Calculated properties

compound  space group  system  method  remark  result
alpha-Al2O3  -  Hf-Hf pair (Hf_Al–Hf_Al), charge -1, spin 1/2, about Ci symmetry, nucleus: O with 2 Al at 1.74 to 1.83 Å and 2 Hf at 2.09 to 2.11 Å, 2.09 Å from the atom with the most spin, mean of 2 alike  PBEsol on HSE06 geometries  -  isotropic ¹⁷O hyperfine coupling a 1.71 MHz; axial ¹⁷O hyperfine coupling b (A∥ = a + 2b) -3.86 MHz; quadrupole coupling eQVzz/h of ¹⁷O -2.01 MHz; net spin on the atom (in its Voronoi cell) 0.053 electrons
HfZrO4  Pc  Pt on Hf's site, polar orthorhombic phase, Hf and Zr in alternate (001) planes, charge -3, spin 1/2, about C1 symmetry, nucleus: O with 2 Zr at 2.05 to 2.19 Å and 1 Hf at 2.15 Å, 2.64 Å from the atom with the most spin  r2SCAN on HSE06 geometries  this charge is never the stable one; in a test radical the isotropic part was over 25% off the all-electron value  isotropic ¹⁷O hyperfine coupling a -42.3 MHz; axial ¹⁷O hyperfine coupling b (A∥ = a + 2b) -14.7 MHz
monoclinic HfO2  P21/c  interstitial Ir, charge 0, spin 1/2, about C1 symmetry, nucleus: O with 3 Hf at 2.05 to 2.18 Å and 1 Ir at 2.47 Å, 2.47 Å from the atom with the most spin  r2SCAN on HSE06 geometries  this charge is never the stable one; in a test radical the isotropic part was over 25% off the all-electron value  isotropic ¹⁷O hyperfine coupling a -76.6 MHz; axial ¹⁷O hyperfine coupling b (A∥ = a + 2b) -22.1 MHz
monoclinic ZrO2  -  Si-Ti pair (Si_Zr–Ti_Zr), charge +1, spin 1/2, about C1 symmetry, nucleus: O with 3 Zr at 2.12 to 2.24 Å and 1 O at 2.14 Å, with the most spin  PBEsol on HSE06 geometries  a lower, rearranged state exists  isotropic ¹⁷O hyperfine coupling a -55.0 MHz; axial ¹⁷O hyperfine coupling b (A∥ = a + 2b) -75.7 MHz; quadrupole coupling eQVzz/h of ¹⁷O -6.68 MHz; net spin on the atom (in its Voronoi cell) 0.486 electrons